First-principles data

* hydroxylated monoclinic HfO$_2$($\bar{1}$11) surface (2.3 terminal OH/nm², 2.3 bridging OH/nm²), surface Hf atom (bonded to 6 O, and to N of the adsorbate; 1.8 Å below the adsorbate-free surface's top heavy atom) beside the adsorbed product of the step O-Hf(NMe2)3* → O-HfH(NMe2)2* + MeN=CH2 (earlier: Hf(NMe2)4 binds at O-H and loses NMe2 as HNMe2), surface coverage 0.76 nm⁻²: PBEsol ΔSCF on r2SCAN+rVV10 geometries (remark: its lab check passed, but had no case like this; its calibration, in a metal, may not carry over; the product may have lower forms; less sure for a transition metal in a compound) core-level Hf 4f7/2 binding energy (from the vacuum level of the adsorbate-free surface, calibrated to one measured line) 20.94 eV
* dried a-SiO$_2$ with strained, exposed Si atoms and 1.4 free OH groups per nm², Hf atom (bonded to 3 N and 5 C, and to O of the surface) of intact adsorbed HfCp(NMe2)3, surface coverage 0.69 nm⁻²: r2SCAN ΔSCF on r2SCAN+rVV10 geometries (remark: its lab check passed, but had no case like this; one small patch, and a learned potential made the glass; the surface is metastable, as it has a lower form; partly dissociated, with a bond stretched by over 18%; its calibration, in a metal, may not carry over; less sure for a transition metal in a compound) core-level Hf 4f7/2 binding energy (from the vacuum level of the adsorbate-free surface, calibrated to one measured line) 22.41 eV
* (0001) surface of β-Si$_3$N$_4$ with NH$_2$ and NH coverages of 6.0 and 6.0 nm⁻², Hf atom (in H7HfIN3Si; bonded to 3 N, and to 4 N of the surface) of the adsorbed product of the step Hf-N-H* + SiH2I2 → Hf-N-SiH2I* + HI (earlier: HfCl4 binds at N-H and loses Cl as HCl, then NH3 replaces the grafted group's Cl with NH2, releasing HCl (three times)), surface coverage 0.67 nm⁻²: r2SCAN ΔSCF on r2SCAN+rVV10 geometries (remark: its lab check passed, but had no case like this; its calibration, in a metal, may not carry over; the product may have lower forms; less sure for a transition metal in a compound) core-level Hf 4f7/2 binding energy (from the vacuum level of the adsorbate-free surface, calibrated to one measured line) 19.36 eV
* F–Si(111) (one Si–F bond per top-layer atom), Hf atom (in Cl3Hf; bonded to 3 Cl, and to 2 F of the surface) of reacted HfCl4 (split into Cl3FHf (with F from the slab, on F) and Cl (on Si)), surface coverage 0.87 nm⁻²: HSE06 ΔSCF on r2SCAN+rVV10 geometries (remark: its lab check passed, but had no case like this; an idealized termination; its calibration, in a metal, may not carry over; other products may be lower; less sure for a transition metal in a compound) core-level Hf 4f7/2 binding energy (from the vacuum level of the adsorbate-free surface, calibrated to one measured line) 23.69 eV
* amorphous Al2O3 with 7.2 OH per nm², Hf atom (in Cl3Hf; bonded to 3 Cl, and to 3 O of the surface) of the adsorbed product of the step O-H* + HfCl4 → O-HfCl3* + HCl, coverage 0.90 per nm²: HSE06 ΔSCF on r2SCAN+rVV10 geometries (remark: its lab check passed, but had no case like this; one small patch, and a learned potential made the glass; the surface is metastable, as it has a lower form; its calibration, in a metal, may not carry over; the product may have lower forms; less sure for a transition metal in a compound) core-level Hf 4f7/2 binding energy (from the vacuum level of the adsorbate-free surface, calibrated to one measured line) 22.23 eV
* OH-terminated amorphous InGaZnO$_4$ (6.9 OH nm⁻²), Hf atom (bonded to 4 N, and to O of the surface) of intact adsorbed Hf(NMe2)4, surface coverage 0.86 nm⁻²: PBEsol ΔSCF on r2SCAN+rVV10 geometries (remark: its lab check passed, but had no case like this; one small patch, and a learned potential made the glass; the surface is metastable, as it has a lower form; its calibration, in a metal, may not carry over; less sure for a transition metal in a compound) core-level Hf 4f7/2 binding energy (from the vacuum level of the adsorbate-free surface, calibrated to one measured line) 19.87 eV